Simulation summary

Formula & Case & Theory & Remark & (+5/+2) charge transition level above the a-In2O3 VBM [eV] \\
\hline
near-interface O vacancy with 2 N substituted for 2 O beside it, for amorphous HfO2 on amorphous In2O3 & 1.0 Å into the amorphous HfO2 from interface 1 & HSE06 & one site in one model; one charge is only metastable; involves a charge at which two N have bonded as N2 or its anion; the defect moves or rebonds away from this site; includes a wider rearrangement of the stack; an unsure charge correction; its depth differs with its charge; this method missed its lab check & 2.69 \\